La3PTe2 in C2/c by r2SCAN+rVV10 => wavelength (dip in reflectance) 730 nm, reflectance (dip in reflectance) 9 %
Mo3Se4 in R-3 by DFT-r2SCAN => wavelength (dip in reflectance) 480 nm, reflectance (dip in reflectance) 35 %
PbCuHo in No. 194 by DFT-r2SCAN => wavelength (dip in reflectance) 470 nm, reflectance (dip in reflectance) 40 %
Ir$_3$SrB$_2$ in No. 191 by DFT-r2SCAN => wavelength (dip in reflectance) 720 nm, reflectance (dip in reflectance) 40 %
Ti$_2$Sc$_2$N$_3$ in No. 12 by DFT-r2SCAN => wavelength (dip in reflectance) 700 nm, reflectance (dip in reflectance) 41 %
Mg6PdSn in P4/mmm by DFT-r2SCAN => wavelength (dip in reflectance) 530 nm, reflectance (dip in reflectance) 69 %
AlMnCr$_2$ in No. 71 by DFT-r2SCAN => wavelength (dip in reflectance) 650 nm, reflectance (dip in reflectance) 47 %
YInBi in I4/mmm by r2SCAN+rVV10 => wavelength (dip in reflectance) 410 nm, reflectance (dip in reflectance) 49 %